Simulation summary

Q: What does r²SCAN give for HgZnSn2Sb4 [Ama2]?
A: The energy of formation is -0.02 eV/atom.

Task: estimate the DFT-LDA result for orthorhombic PtNiCuAl [Pmmm].
Answer: energy of formation -0.60 eV/atom